r2SCAN predicts that Mg3RhGa2 in Immm has a compression modulus of 74 GPa.
r2SCAN gives NdRu4Sb12 in Im-3 a compression modulus of 104 GPa.
r2SCAN predicts that NiRu2Sc3Sn3 in #189 has a compression modulus of 128 GPa.
r2SCAN+U predicts that CaGaMnO5Sr in #5 has a compression modulus of 132 GPa.
r2SCAN+rVV10 gives La4PS3 in #221 a compression modulus of 86 GPa.
r2SCAN predicts that Co6LaSi6 in #191 has a compression modulus of 184 GPa.
r2SCAN gives Al4MnY in #51 a compression modulus of 89 GPa.
r2SCAN+rVV10 gives hexagonal Na3Bi in P63/mmc a compression modulus of 20 GPa.
r2SCAN predicts that Cu2Pd7Sr3 in #166 has a compression modulus of 100 GPa.
r2SCAN gives Zr3Pd4Sb4 in I-42m a compression modulus of 111 GPa.
r2SCAN predicts that CaCu2Sn in #194 has a compression modulus of 55 GPa.
r2SCAN+U gives O24P6Sb2TiV3 in #1 a compression modulus of 83 GPa.
r2SCAN predicts that FeCo2Ga3 in P4/mmm has a compression modulus of 155 GPa.
r2SCAN predicts that AsS2Y3 in #164 has a compression modulus of 92 GPa.
r2SCAN predicts that AsS3Sc4 in #65 has a compression modulus of 101 GPa.
r2SCAN gives LaPd2ScZn2 in #164 a compression modulus of 87 GPa.